DFT results

| compound | space group | case | method | remark | result |
|---|---|---|---|---|---|
| Ba4WN4Cl2 (1 0 0) | No. 11 | top layer half a layer of Ba, then N, from the bulk band edges | r2SCAN+rVV10 | - | electron affinity χ 0.28 eV |
| Heusler Co2TiAl (1 1 1) | - | top layer half a layer of Ti, then Co | r2SCAN | - | work function φ 3.29 eV |
| Ca4(CN2)N2 | No. 62 | Ca_i | r2SCAN with HSE06 band edges | further charges may be stable | zero-phonon line (ZPL) for hole capture at q = 0 1.49 eV; Franck–Condon relaxation energy on hole trapping by the 0 charge state 0.76 eV; avg. phonon energy (h⁺ capture at q = 0) 82 meV; lower bound on the Huang–Rhys factor S for hole capture in charge state 0 9.3; classical barrier height Eb for nonradiative h⁺ capture at q = 0 0.17 eV; emission peak energy for radiative hole capture in charge state 0 0.73 eV |
| Ni3VTe2Se2 (3 1 0) | No. 35 | top layer Se (out of TeSe), then Ni, Te (out of TeSe), NiV (out of Ni2V) and TeSe | r2SCAN | - | work function φ 5.05 eV |
| InGaZnO4 (indium gallium zinc oxide) | No. 10 | (V_Ga–Hf_In) defect complex, long-range-ordered alloy | r2SCAN | Hf_In–v_Ga can rearrange into a lower defect; v_Ga(-2) can rearrange into a lower defect; v_Ga can rearrange into a lower defect | binding energy Eb (positive means attraction) for Hf_In^• + V_Ga′′ -> (Hf_In-V_Ga)′ 0.83 eV |
| monoclinic hafnium(IV) oxide | No. 14 | (Sr_Hf–In_Hf) defect complex | HSE06 | the host may rearrange around In_Hf–Sr_Hf(+2); the host may rearrange around In_Hf(+1); the host may rearrange around Sr_Hf(+2) | binding energy Eb (positive means attraction) for Fermi level at the host's own trapped hole's level 0.04 eV |
| Ba2LaNbO6 (1 1 1) | No. 12 | top layer O, then O and O, from the bulk band edges | HSE06 | - | IP 6.23 eV |
| Ta5Se8 (1 1 -1) | No. 12 | top layer Se, then Se and TaSe2 | r2SCAN | - | work function φ 4.46 eV |